DFT results

compound  space group  case  functional  remark  result
Zr3CoSi2  No. 62  -  r2SCAN+rVV10  -  density of states N(E) averaged over approximately E_F ± 0.4 eV 0.647 states/eV per atom
ZnBi2O4  No. 12  -  HSE06 hybrid DFT  -  volume 15 Å³/atom
Au5Ga2Ge2  No. 12  (110) surface, 10.5 Å film  DFT (PBEsol)  -  surface energy γ 0.7 J m-2
Au4Ag2LiCd2  No. 8  -  r2SCAN meta-GGA  -  Li–neighbour distance averaged over the 12 closest atoms 2.887 angstrom; Cd–neighbour distance averaged over the 12 closest atoms 2.944 angstrom
Ca3ScCoO6  No. 167  substitutional Mg impurity at the Co site, 1 in 4  r2SCAN meta-GGA  -  lattice parameter along the a axis 9.260 angstrom; lattice constant c 10.61 angstrom; average distance from the dopant site to its 6 nearest neighbors 2.043 angstrom; relative change in volume per atom 3.675 %
Sc3Ru2Al  No. 123  (101) surface, 6.1 Å film  HISS  doubtful  density of states N(E) averaged over approximately E_F ± 0.2 eV 0.498 states/eV per atom
Ni2Ag2In5Bi  No. 156  (11-20) surface, 9.0 Å film  r2SCAN meta-GGA  -  vacuum work function 4.1 eV
LaIr2B2C  I4/mmm  (100) surface, 7.7 Å film  r2SCAN meta-GGA  -  vacuum work function 4.1 eV